Boltzmann equation in r2SCAN gives tetragonal Be2GeO4 [I-42d] (temperature: 300) a directionally averaged lattice thermal conductivity κ_L at 300 K from the r2SCAN phonon BTE of 50.61 W m⁻¹ K⁻¹, a r2SCAN BTE phonon thermal conductivity κ_ph in the direction of poorest heat conduction at 300 K of 49.78 W m⁻¹ K⁻¹, a max-to-min anisotropy ratio of the phonon thermal conductivity at 300 K from r²SCAN BTE calculations of 1.02, a mean relative phonon linewidth at 300 K (BTE, r2SCAN) of 0.40 % and a Wigner coherence term as a fraction of the total lattice thermal conductivity at 300 K (r2SCAN, Boltzmann transport) of 1.00 %.